EAM (force field) run on Cu3Pt3Co [R3m] finished: bulk modulus = 174 GPa
r²SCAN run on CV2 [P-3m1], vanadium-site Y, 1/18 substitution finished: density of states within about 0.4 eV of the Fermi level = 0.610 states/eV per atom